r2SCAN meta-GGA run on LiRbCl2 (Cmcm) finished: density = 2.53 g/cm^3, energy relative to competing phases = -4 meV per atom, cohesion energy = 3.39 eV atom⁻¹
r2SCAN meta-GGA run on Fe10YSi2 (Immm) finished: density = 6.94 g/cm^3, energy relative to competing phases = 38 meV per atom, cohesion energy = 4.81 eV atom⁻¹, Fermi-level density of states = 0.59 per eV per atom
r2SCAN+rVV10 run on As2Te2S (P21/c) finished: density = 5.04 g/cm^3, energy relative to competing phases = 53 meV per atom, cohesion energy = 2.84 eV atom⁻¹
r2SCAN meta-GGA run on ZnTi3C2 (P63/mmc) finished: density = 5.14 g/cm^3, energy relative to competing phases = 30 meV per atom, cohesion energy = 5.89 eV atom⁻¹, Fermi-level density of states = 0.35 per eV per atom
r2SCAN meta-GGA run on FeZn35O36 (P3m1) finished: density = 5.69 g/cm^3, energy relative to competing phases = 6 meV per atom, cohesion energy = 3.83 eV atom⁻¹, Fermi-level density of states = 0.09 per eV per atom
r2SCAN+rVV10 run on V2MnAg2BaO8 (P-3) finished: density = 5.58 g/cm^3, energy relative to competing phases = 55 meV per atom, cohesion energy = 5.43 eV atom⁻¹
r2SCAN+rVV10 run on bixbyite In2O3 (Ia-3) finished: density = 7.10 g/cm^3, cohesion energy = 4.68 eV atom⁻¹; vs measured: density = 7.12 g/cm³ (cubic), cohesive energy = 4.46 eV per atom (heats of formation)
r2SCAN meta-GGA run on Zn6VO16P3 (P1) finished: density = 3.91 g/cm^3, energy relative to competing phases = 5 meV per atom, cohesion energy = 4.77 eV atom⁻¹
r2SCAN+U run on tavorite-type LiCrPO4F finished: density = 3.40 g/cm^3, energy relative to competing phases = -21 meV per atom
r2SCAN meta-GGA run on VNi2Te3 (P21/m) finished: density = 6.60 g/cm^3, energy relative to competing phases = -14 meV per atom, cohesion energy = 3.82 eV atom⁻¹, Fermi-level density of states = 0.40 per eV per atom
r2SCAN meta-GGA run on V5Rb3O14 (P31m) finished: density = 3.50 g/cm^3, energy relative to competing phases = -15 meV per atom, cohesion energy = 5.52 eV atom⁻¹
r2SCAN+rVV10 run on Na3TlAg2O6 (C2/m) finished: density = 6.32 g/cm^3, energy relative to competing phases = 53 meV per atom, cohesion energy = 3.37 eV atom⁻¹
r2SCAN meta-GGA run on AlAgMg2 (Fm-3m) finished: density = 4.09 g/cm^3, energy relative to competing phases = 93 meV per atom, cohesion energy = 2.51 eV atom⁻¹, Fermi-level density of states = 0.31 per eV per atom
r2SCAN+rVV10 run on Er6CoTe2 (Amm2) finished: density = 9.62 g/cm^3, energy relative to competing phases = 16 meV per atom, Fermi-level density of states = 0.86 per eV per atom
r2SCAN+rVV10 run on MoHoO4Cl (C2/m) finished: density = 5.10 g/cm^3, energy relative to competing phases = -44 meV per atom
B3LYP run on Y8NbV7O32 (I-4) finished: density = 4.75 g/cm^3, energy relative to competing phases = 53 meV per atom
r2SCAN+rVV10 run on AuYTe2 (P3m1) finished: density = 7.39 g/cm^3, energy relative to competing phases = 119 meV per atom, cohesion energy = 4.25 eV atom⁻¹
r2SCAN+U run on BaMn(PO4)F2 (P21/c) finished: density = 4.56 g/cm^3, energy relative to competing phases = -32 meV per atom
r2SCAN+rVV10 run on rhombohedral Ca3SiO5 finished: density = 3.12 g/cm^3, energy relative to competing phases = 51 meV per atom, cohesion energy = 6.16 eV atom⁻¹; vs measured: density = 3.224 g/cm³ (hexagonal)
r2SCAN+U run on Li3Mn3Ti2O10 (P-1) finished: density = 3.95 g/cm^3, energy relative to competing phases = 55 meV per atom
r2SCAN meta-GGA run on Ba2InSbO6 (P-3m1), no spin finished: density = 6.81 g/cm^3, cohesion energy = 4.98 eV atom⁻¹; vs measured: Ba2InSbO6 (tetragonal): density = 7.33 g/cm³
r2SCAN+rVV10 run on AlTe (I4/mmm) finished: density = 5.17 g/cm^3, energy relative to competing phases = 187 meV per atom, cohesion energy = 3.38 eV atom⁻¹, Fermi-level density of states = 0.08 per eV per atom
r2SCAN meta-GGA run on Fe6ScGe6 (P6/mmm) finished: density = 7.53 g/cm^3, energy relative to competing phases = -13 meV per atom, cohesion energy = 4.46 eV atom⁻¹, Fermi-level density of states = 0.41 per eV per atom
r2SCAN meta-GGA run on Zr2Ni2Pd (P4/mbm) finished: density = 8.49 g/cm^3, energy relative to competing phases = -4 meV per atom, cohesion energy = 5.52 eV atom⁻¹, Fermi-level density of states = 0.63 per eV per atom
r2SCAN meta-GGA run on Y3Ni6Al2 (Im-3m) finished: density = 6.38 g/cm^3, energy relative to competing phases = -14 meV per atom, cohesion energy = 4.84 eV atom⁻¹, Fermi-level density of states = 0.55 per eV per atom
r2SCAN meta-GGA run on TcSr2O4 (I4/mmm) finished: density = 5.73 g/cm^3, energy relative to competing phases = -19 meV per atom, cohesion energy = 5.65 eV atom⁻¹
r2SCAN meta-GGA run on Ag2PdSc (I4/mmm) finished: density = 8.93 g/cm^3, energy relative to competing phases = 2 meV per atom, cohesion energy = 3.93 eV atom⁻¹, Fermi-level density of states = 0.41 per eV per atom
r2SCAN+rVV10 run on Al2TeS5 (P1) finished: density = 2.79 g/cm^3, energy relative to competing phases = 84 meV per atom, cohesion energy = 3.88 eV atom⁻¹
vdW-DF3-opt2 run on moncheite (PtTe2) finished: density = 9.98 g/cm^3, energy relative to competing phases = -74 meV per atom, Fermi-level density of states = 0.46 per eV per atom; vs measured: density = 10.16 g/cm³ (moncheite)
GGA-PBEsol run on Zn2BaO3 (Immm) finished: density = 6.69 g/cm^3, energy relative to competing phases = 21 meV per atom
r2SCAN meta-GGA run on Sc3Ni (Pnma) finished: density = 3.92 g/cm^3, energy relative to competing phases = -5 meV per atom, cohesion energy = 4.44 eV atom⁻¹, Fermi-level density of states = 1.09 per eV per atom
r2SCAN meta-GGA run on CsCl-type PdLi finished: density = 7.26 g/cm^3, energy relative to competing phases = 23 meV per atom, cohesion energy = 3.23 eV atom⁻¹, Fermi-level density of states = 0.28 per eV per atom